Si(111), with one H on each top Si atom, then modified (added HF: 0.9 per nm²), recoil ejection of F from the surface, kick along the outward normal to the F atom, which has 1 F-Si bond to the surface and is outermost, 1.15 nm² cell at 0 K
functional: r2SCAN molecular dynamics
remark: this method missed its lab check on differences between elements' cohesive energies
threshold recoil energy: 6.54 eV
minimum recoil energy for ejection over the removal energy at frozen geometry: 1.12